DFT results

The reaction BuNH2 → C4H10N* + H* (by N-H scission, opening one of the surface's Si-O bonds; BuNH2 = butylamine) on amorphous SiO2 surface with an OH density of 4.1 nm⁻² (in-plane cell area 1.45 nm²) was studied in r2SCAN+rVV10 (remark: this method missed its lab check on barriers; one patch of a glass that a learned potential made; the slab has a lower form), where its ETS − EIS, with the adsorbed state as initial state (IS) equals 1.56 eV and its transition-state level, with the zero of energy at the separated reactants equals 0.25 eV.
Within HSE06-D3(BJ)//r2SCAN+rVV10 with a ωB97M-V cluster correction, the reaction H(g) + Cl* → HCl(g) (abstraction by a radical) at a surface Si atom on Cl-terminated Si(001)-(2×1) under +1.5% biaxial strain (in-plane supercell area 2.44 nm²) (remark: r2SCAN+rVV10 missed its lab check on barriers) is found to have a surface reaction barrier from the adsorbed reactant, E_act of 0.50 eV, a ΔE‡ measured from the infinitely separated reactants of 0.52 eV, an Eb,rev referenced to the adsorbed products of 0.96 eV and a max(Ej − Ei) over all states i and later states j of the reaction path, including the desorbed state of 0.52 eV.